Task: estimate the DD-r²SCANH with spin-orbit coupling result for Cd₂Si₂As₃P (C2).
Answer: minimum direct energy gap less the fundamental gap with the dielectric-dependent hybrid DD-r²SCANH 0.00 eV

Q: What does r²SCAN+rVV10 give for RhPd2Bi (Pmma)?
A: The atomic volume is 16.5 A^3/atom.

Task: estimate the DFT (r2SCAN) result for post-perovskite calcium iridate.
Answer: elongation of the equilibrium crystal habit 1.12, flatness of the equilibrium crystal shape 1.099, Wulff-shape surface energy Σγ_hkl A_hkl/ΣA_hkl 1.38 J/m^2 and formation energy at a particle size of 5 nm -1.767 eV atom⁻¹

Task: estimate the DFT (r2SCAN) result for the (101) surface of Cu2Ga2SeS3 (C2).
Answer: specific surface energy 0.56 J/m^2

When Eu2SiO4 (P21/c) is measured, the density is 6.67 g/cm³ (monoclinic, single crystal, 293 K).
Q: What does DFT (r2SCAN) give for europium orthosilicate (P2₁/c)?
A: The ρ is 6.79 g cm⁻³, the energy relative to the most stable decomposition products is -53 meV per atom and the cohesive energy per atom is 6.14 eV atom⁻¹.

As measured, Al2O3 (amorphous) has an electron affinity of 3 eV.
Q: What does r²SCAN+rVV10 give for the (0001) face of corundum (alumina) (remark: about 0.6 eV more on a face of like energy)?
A: The electron affinity χ from a semilocal functional is -0.45 eV and the ionisation energy I at the semilocal level is 6.69 eV.

Q: What does DFT (PBEsol) give for the (001) surface of gamma-Nb4N3 (I4/mmm)?
A: The specific surface energy is 1.94 J/m^2.

Q: What does DFT (r2SCAN) give for Bi12Ta3MoO28 (P1)?
A: The atomic volume is 15.0 A^3/atom.

Q: What does PET-MAD, on structures that it relaxed and DFT didn't give for the (010) face of MnFeSi₂ (P2₁) (remark: on the MnSi side of (010), with the saddle 0.07 eV below the gas)?
A: The activation energy for dissociative chemisorption of NH₃(g) (ML potential energies and geometries) is 0.00 eV.

Task: estimate the DFT (r2SCAN) result for the (010) face of Ca₂AuGa₅ (Amm2).
Answer: adsorption energy of intact H₂ (r²SCAN) -0.06 eV

Q: What does DFT (r2SCAN) give for Ba₃Sc₂O₅Se (P4/mmm)?
A: The atomic volume is 18.2 A^3/atom.

Task: estimate the hybrid DFT (HSE06) result for NASICON-type Nb₂(PO₄)₃.
Answer: calculated electronic band gap 0.00 eV